{"compound": "CN3Nb3Zr", "space_group": "#156", "method": "optB88-vdW", "average DOS within approximately ±0.4 eV of the Fermi level [states/eV per atom]": 0.385}
{"compound": "GeZr2", "space_group": "#140", "method": "rMS-RPBEl", "average DOS within approximately ±0.4 eV of the Fermi level [states/eV per atom]": 0.568}
{"compound": "ScCu4Al", "space_group": "F-43m", "method": "HSE03", "average DOS within approximately ±0.4 eV of the Fermi level [states/eV per atom]": 0.232}
{"compound": "BaScSi", "space_group": "#129", "method": "DFT (LDA)", "average DOS within approximately ±0.4 eV of the Fermi level [states/eV per atom]": 0.828}
{"compound": "ordered Ta0.5Nb0.5MoC", "space_group": "#156", "system": "neutral V_C center (next to 3 Mo and 3 Ta), cell size N_atoms = 24", "method": "DFT (r2SCAN)", "average DOS within approximately ±0.4 eV of the Fermi level [states/eV per atom]": 0.518}
{"compound": "Al5S8", "space_group": "#216", "system": "P_S center (3-fold site), substituted fraction x = 1/32", "method": "mBEEF", "average DOS within approximately ±0.4 eV of the Fermi level [states/eV per atom]": 0.238}
{"compound": "Pt2Al3", "space_group": "P-3m1", "method": "rSCAN", "average DOS within approximately ±0.4 eV of the Fermi level [states/eV per atom]": 0.182}
{"compound": "La2RhNi3Si4", "space_group": "P-4m2", "system": "neutral La interstitial, 30-atom cell", "method": "WC", "average DOS within approximately ±0.4 eV of the Fermi level [states/eV per atom]": 0.496}
{"compound": "CoRuSi2Y2", "space_group": "#115", "system": "neutral H_i center, cell size N_atoms = 24", "method": "hybrid DFT (HSE06)", "average DOS within approximately ±0.4 eV of the Fermi level [states/eV per atom]": 0.358}
{"compound": "Mo3NbS2Se6", "space_group": "#8", "system": "neutral Se_Mo center (site 1 of 3), cell size N_atoms = 24", "method": "rev-vdW-DF2", "average DOS within approximately ±0.4 eV of the Fermi level [states/eV per atom]": 0.468}
{"compound": "KNb2O6Sr", "space_group": "#65", "system": "C_O center (site 1 of 2), substituted fraction x = 1/18", "method": "AM05", "average DOS within approximately ±0.4 eV of the Fermi level [states/eV per atom]": 0.129}
{"compound": "Au4CaMgY2", "space_group": "#166", "system": "Cd_Ca center, substituted fraction x = 1/4", "method": "WC", "average DOS within approximately ±0.4 eV of the Fermi level [states/eV per atom]": 0.549}
{"compound": "Te12Th7", "space_group": "#174", "system": "neutral V_Te center (site 3 of 4), cell size N_atoms = 38", "method": "MGGAC", "average DOS within approximately ±0.4 eV of the Fermi level [states/eV per atom]": 0.384}
{"compound": "CoTa2", "space_group": "#140", "method": "r2SCAN+rVV10", "average DOS within approximately ±0.4 eV of the Fermi level [states/eV per atom]": 0.860}
{"compound": "AgCuSn", "space_group": "#216", "method": "optB88-vdW", "average DOS within approximately ±0.4 eV of the Fermi level [states/eV per atom]": 0.366}
{"compound": "Ba2CuO4", "space_group": "#139", "method": "DFT (r2SCAN)", "remark": "doubtful: the average over energy may be far from the value at the Fermi level itself, and can even change the other way", "average DOS within approximately ±0.4 eV of the Fermi level [states/eV per atom]": 0.538}